Computed values

compound & symmetry & case & theory & remark & result \\
\hline
PdAu2Sn4 & R-3m & +2% uniaxial strain along [0001] & r2SCAN meta-GGA & - & volume 23.1 Å³ per atom \\
La2Pd2O5 & P4_2/m & +1.5% shear strain between [001] and [110] & r2SCAN50+SOC & - & calculated band gap 6.59 eV \\
Zn4VPN6 & Cm & - & HSE06 hybrid DFT & without LO-TO splitting & highest zone-center phonon frequency 947 cm⁻¹ \\
BaSrLaRuO6 & R3 & +3% uniaxial strain along [11-20] & r2SCAN meta-GGA & not the ground state & volume 15.4 Å³ per atom \\
ordered Mg0.5Cd0.5S & R3m & +1.5% biaxial strain in the (0001) plane & PBEsol+D3(BJ) & - & volume 23.6 Å³ per atom \\
MoPt2Co & P4/mmm & - & DFT (PBEsol) & doubtful: differences from other cells or methods may come from unequal k-meshes, smearings or other settings & shear modulus (Hill average) 145.6 GPa; Young's modulus (Hill average) 370.4 GPa; elastic constant C11 522.6 GPa; elastic constant C12 113.5 GPa; elastic constant C13 191.2 GPa; elastic constant C33 401.2 GPa \\
NaAsCO & R-3 & - & SevenNet-0 (machine-learned potential) & - & lowest optical phonon at the zone centre (negative if imaginary) 28.75 cm⁻¹ \\
Sr3PbO4 & Amm2 & - & HSE06 hybrid DFT & - & lowest optical phonon at the zone centre (negative if imaginary) -148.9 cm⁻¹ \\